At the transition-state theory on r2SCAN+rVV10 (no better than guessing on published processes) level, the initial uptake of bis(ethylcyclopentadienyl)ruthenium after the inhibitor aniline (100 Pa; a layer with a one-molecule gap in each cell wherever it stays) on bare TiN(100) versus amorphous Si3N4 with 4.3 NH2 and 4.3 NH per nm² (precursor at 10 Pa) (remark: this method missed its lab check on sticking probabilities; first steps on ideal surfaces, not a film's selectivity; one patch of a glass that a learned potential made; the slab has a lower form; this approach missed its lab check on selectivity; uptake on Si3N4 is rough; uptake on TiN(100) may be too low) shows a decimal log of the ratio of uptake rates on TiN(100) and on Si3N4 at 150 °C of -30.0, a decimal log of the ratio of uptake rates on TiN(100) and on Si3N4 at 250 °C of -24.1 and a decimal log of the ratio of uptake rates on TiN(100) and on Si3N4 at 350 °C of -20.2.